| Formula | System | Theory | Remark | Energy change on reactive adsorption of the gas-phase molecule (negative if exothermic) [eV] |
|---|---|---|---|---|
| Pt(MeCp)Me3 adsorbed on bare Si(100), with buckled dimers (p(2×2)) | coverage 0.85 per nm², reacted: split into PtC8H13 (on Si) and CH3 (on Si), 4 Pt-C bonds opened | RPBE-D3//r2SCAN+rVV10 | the same calculation in r2SCAN+rVV10 missed its lab check; other products may be lower | -3.73 |
| CF<sub>2</sub> adsorbed on the α-cristobalite SiO<sub>2</sub> (101) surface (4.9 single silanols nm⁻²) | coverage 0.61 per nm², reacted: CHOF2 (with OH from the surface, on Si) | HSE06-D3//r2SCAN+rVV10 | the same calculation in r2SCAN+rVV10 missed its lab check; other products may be lower | -1.66 |
| AlMe3 adsorbed on amorphous Al2O3 with 7.2 F per nm² | coverage 0.90 per nm², reacted: split into AlC2H6 (on F) and CH3 (on Al), 1 Al-C bond opened | ωB97M-V//r2SCAN+rVV10 | not checked against measurements; one small patch, and a learned potential made the glass; counts from the monomer, though the vapour can be largely dimers; the surface is metastable, as it has a lower form; other products may be lower | -2.06 |
| H2S adsorbed on bare monoclinic HfO2(001) | coverage 0.95 per nm², reacted: split into SH (on Hf) and H (on O), 1 S-H bond opened | HSE06-D3//r2SCAN+rVV10 | not checked against measurements; the surface is metastable, as it has a lower form; other products may be lower | -2.57 |